| formula | symmetry | case | method | remark | result |
|---|---|---|---|---|---|
| cubic MgCuSn | F4̄3m | neutral vacant Sn site, 24-atom cell | GGA-PBEsol | - | mean radial shift ⟨Δr⟩ of the defect's first neighbours (negative if inward) 0.122 angstrom; max. displacement of host atoms 0.122 angstrom |
| beta-PtI2 | P21/c | (010) surface, 12.8 Å film | RPBE | - | electron affinity χ 4.88 eV |
| γ-Y2Si2O7 | P21/c | (010) surface, 16.2 Å film | HSE06@PBE | - | ionization energy 7.74 eV |
| monoclinic AlNbN₂Br₂ | Pm | two-dimensional crystal, 2 layers | PBE+D3(BJ) | - | mean distance to the closest neighbouring atom 2.190 angstrom; distance between the outermost atomic planes 8.295 angstrom; average interlayer distance d 5.654 angstrom |
| triclinic Cs₄Mg₂SbAsI₂ | P1 | - | DFT-LDA | - | crystallographic density D_x 4.114 g/cm^3; mean distance to the closest neighbouring atom 3.085 angstrom; average distance d_avg from As to the 2 nearest atoms 2.507 angstrom; average distance d_avg from Sb to the 2 nearest atoms 2.725 angstrom |
| hexagonal TiMoN₂ | P6̄m2 | - | MACE-MPA-0 (machine-learned potential) | - | ΔH_f -0.97 eV atom⁻¹ |
| rock-salt ScN | - | neutral vacant Sc site, 32-atom cell | DFT-LDA | - | DOS near E_F (about ±0.4 eV) 0.255 states/eV per atom |
| A15 Ti₃Ir | - | Co-on-Ir substitution, 1 in 8 | GGA-PBEsol | - | DOS near E_F (about ±0.4 eV) 1.288 states/eV per atom |
| rutile GeO₂ | - | (100)-oriented surface, 8.9 Å film | rigid-ion Morse (force field) | - | E_surf 2.10 J m-2 |
| monoclinic Pb₃Si₃N₈ | C2 | S-on-N substitution (site 1 of 4), 6.25% S | DFT-LDA | doubtful | DOS near E_F (about ±0.4 eV) 0.108 states/eV per atom |
| Al4PAs2Sb | Pmm2 | Si substituting for P, 1 in 4 | GGA-PBEsol | - | a 4.059 angstrom; b-axis lattice constant 8.148 angstrom; cell length c 5.772 angstrom; average of the 4 shortest interatomic distances from the doping site 2.421 angstrom; relative change in volume per atom 0.714 % |
| orthorhombic NbZrZn₂ | Cmm2 | - | PBE+SOC | - | theoretical band gap E_g 0.00 eV |